Calculated properties

formula  system  theory  remark  intensity-weighted mean harmonic frequency [cm⁻¹]
SiO$_{2}$(101) (α-cristobalite, 4.9 single silanols/nm²)  band of the skeletal bend at CH bonded to two C and Hf (the lower in wavenumber of 2 such; 2 modes per cell) at the reacting site before the step O-Hf(C5H5)(NMe2)(OH)* + H2O → O-Hf(C5H5)(OH)2* + HNMe2 (earlier: HfCp(NMe2)3 binds at O-H and loses NMe2 as HNMe2, then H2O replaces the grafted group's NMe2 with OH, releasing HNMe2), 1.6 nm² per periodic cell  PBEsol  such values missed their lab check in r2SCAN+rVV10  612